First-principles data

Hf3FeRh2 in P4/mmm, +2.4% biaxial strain in the (001) plane / r2SCAN / electronic DOS in a window of about ±0.2 eV centered on the Fermi energy: 0.634 states/eV per atom / DOS spin polarization near E_F: 22.93 % / maximum atom-resolved spin moment: 1.593 Bohr magnetons / mean in-plane stress σ_∥ (positive = tensile): 5.090 GPa
Sn₂CoN₂ in I4/mmm, no. 139 / PBEsol+SOC / electronic DOS in a window of about ±0.2 eV centered on the Fermi energy: 0.653 states/eV per atom / maximum absolute local orbital moment: 0.166 Bohr magnetons
ZrTiSe₄ in P2/m, no. 10, under biaxial strain of -2% in the (001) plane / LDA / electronic DOS in a window of about ±0.2 eV centered on the Fermi energy: 0.244 states/eV per atom / strain energy: 5.565 meV atom⁻¹ / mean in-plane stress σ_∥ (positive = tensile): -2.102 GPa
Sr₅La in P4/mmm, no. 123 / PBEsol+D3(BJ) / electronic DOS in a window of about ±0.2 eV centered on the Fermi energy: 1.295 states/eV per atom
PdNiGe₂ in P2₁/m, no. 11, -2.4% strain applied along the [001] axis / rev-vdW-DF2 / electronic DOS in a window of about ±0.2 eV centered on the Fermi energy: 0.337 states/eV per atom / strain energy: 2.852 meV atom⁻¹ / uniaxial stress σ (positive in tension): -2.215 GPa
RuCoAg₂Al₆ in P3m1, no. 156, under biaxial strain of -1.2% in the (10-10) plane / HSE06 / electronic DOS in a window of about ±0.2 eV centered on the Fermi energy: 0.274 states/eV per atom / strain energy: 3.633 meV atom⁻¹ / mean in-plane stress σ_∥ (positive = tensile): -3.061 GPa
Ta5W4Mo in P4/mmm, -1.5% uniaxial strain along [110] / WC / electronic DOS in a window of about ±0.2 eV centered on the Fermi energy: 0.678 states/eV per atom
Mn₂FeCoC₄ in I-4, no. 82, -3.6% strain along the [001] axis, no transverse cell relaxation / PBEsol / electronic DOS in a window of about ±0.2 eV centered on the Fermi energy: 0.437 states/eV per atom / DOS spin polarization near E_F: -89.73 % / maximum atom-resolved spin moment: 0.608 Bohr magnetons / uniaxial stress σ (positive in tension): -13.05 GPa
Pd6CuAl2 in Fmmm / LDA / electronic DOS in a window of about ±0.2 eV centered on the Fermi energy: 0.344 states/eV per atom
Ni₃Au₃Sn₂ in Pm, no. 6, under biaxial strain of -0.8% in the (001) plane / PBEsol / electronic DOS in a window of about ±0.2 eV centered on the Fermi energy: 0.512 states/eV per atom / strain energy: 0.325 meV atom⁻¹ / mean in-plane stress σ_∥ (positive = tensile): -0.532 GPa
NbPd in P4/nmm, no. 129 / PBEsol / electronic DOS in a window of about ±0.2 eV centered on the Fermi energy: 0.784 states/eV per atom / mean Fermi speed: 3.665 10⁵ m/s
BaIrO₂ in Cmcm, no. 63, under biaxial strain of +2% in the (010) plane / PBEsol / electronic DOS in a window of about ±0.2 eV centered on the Fermi energy: 0.410 states/eV per atom / strain energy: 6.528 meV atom⁻¹ / mean in-plane stress σ_∥ (positive = tensile): 3.093 GPa
Cu₃SbSe₄ in I-42m, no. 121, +2% strain applied along the [001] axis / r2SCAN / electronic DOS in a window of about ±0.2 eV centered on the Fermi energy: 0.260 states/eV per atom / strain energy: 1.137 meV atom⁻¹ / uniaxial stress σ (positive in tension): 0.841 GPa
AgTlO2 in R-3m / PBEsol / electronic DOS in a window of about ±0.2 eV centered on the Fermi energy: 0.254 states/eV per atom / mean Fermi speed: 2.340 10⁵ m/s / Hill shear modulus: 19.32 GPa / VRH Young's modulus: 54.54 GPa / stiffness matrix element C11: 122.0 GPa / stiffness matrix element C12: 69.25 GPa
Sc₄Ag₂MgAl in R-3m, no. 166 / HSE06 / electronic DOS in a window of about ±0.2 eV centered on the Fermi energy: 0.468 states/eV per atom
TaMoAsP in Imm2 / LAK / electronic DOS in a window of about ±0.2 eV centered on the Fermi energy: 0.333 states/eV per atom / mean Fermi speed: 5.283 10⁵ m/s